- monoclinic Sr<sub>5</sub>PbS<sub>6</sub> (C2/m): r2SCAN+rVV10 electrons per atom (filled shells, Pb 6s) 2.0, band centre from the valence band top (filled shells, Pb 6s) -6.25 eV, electrons per atom (filled shells, Pb 6p) 1.6, electrons per atom (filled shells, S 3p) 5.4, band centre from the valence band top (filled shells, S 3p) -1.35 eV
- orthorhombic Rb<sub>2</sub>TiF<sub>5</sub> (Immm): r2SCAN+U shifted to the HSE06 gap onset of direct absorption at 1 per μm 5.35 eV, calculated onset above band gap 2.03 eV, onset of direct absorption at 10 per μm 5.39 eV, direct absorption at 589 nm 0.00 per μm, efficiency of an ideal solar cell 0.5 μm thick by direct absorption 0.0 %
- orthorhombic ScHfGa<sub>3</sub> (Cmcm): r2SCAN absorption of a small sphere in water (400 to 700 nm) 13 μm²/μm³, absorption of a small sphere in water (700 to 1350 nm) 5.6 μm²/μm³
- monoclinic ZrPd<sub>5</sub> (C2/m): r2SCAN elastic constant (C44) 92.4 GPa, elastic constant (C55) 62.7 GPa, elastic constant (C66) 87.0 GPa, elastic constant (C15) 21.4 GPa, elastic constant (C25) 1.3 GPa, elastic constant (C35) -25.7 GPa
- orthorhombic Sr<sub>2</sub>Pd<sub>5</sub>Si<sub>4</sub> (Cmce): r2SCAN mean Bader basin volume (Sr) 18.9 Å³, mean Bader basin volume (Pd) 20.9 Å³, mean Bader basin volume (Si) 16.4 Å³
- monoclinic Rb<sub>2</sub>CaCu<sub>2</sub>Cl<sub>6</sub> (C2/m): r2SCAN+rVV10 electrons per atom (filled shells, Rb 4p) 6.0, band centre from the valence band top (filled shells, Rb 4p) -10.72 eV, electrons per atom (filled shells, Cu 3d) 9.8, band centre from the valence band top (filled shells, Cu 3d) -0.84 eV, electrons per atom (filled shells, Cl 3p) 5.7, band centre from the valence band top (filled shells, Cl 3p) -3.67 eV
- tetragonal Mg<sub>3</sub>Zr<sub>12</sub>Ti (P4/mmm): r2SCAN plasma frequency 2.43 eV, rms Fermi velocity 2.15 ×10⁵ m/s, resistivity times mean free path 19.3 ×10⁻¹⁶ Ω m², lowest plasma frequency 2.07 eV, highest plasma frequency 2.59 eV, resistivity times mean free path along best axis 16.6 ×10⁻¹⁶ Ω m²
- orthorhombic C<sub>3</sub>H<sub>9</sub>N<sub>3</sub>O<sub>2</sub> (P2<sub>1</sub>2<sub>1</sub>2<sub>1</sub>): r2SCAN+rVV10 electrons per atom (filled shells, N 2p) 4.0, band centre from the valence band top (filled shells, N 2p) -4.79 eV
- tetragonal NbPd<sub>9</sub>In<sub>2</sub> (P4/mmm): r2SCAN permittivity at 633 nm (ε1) -8.4, permittivity at 633 nm (ε2) 41
- triclinic C<sub>12</sub>H<sub>21</sub>ClO<sub>3</sub>Sn<sub>2</sub> (P-1): r2SCAN+rVV10 calculated least direct gap with spin-orbit coupling 4.51 eV
- La3Al2Si2 (Immm): r2SCAN volume 25.8 Å³/atom
- Rb3Cd2ZnF9 (P-3m1): r2SCAN+SOC valence spin splitting 0.00 meV, valence spin splitting coefficient α 0.00 eV Å, conduction spin splitting 0.00 meV, conduction spin splitting coefficient α 0.00 eV Å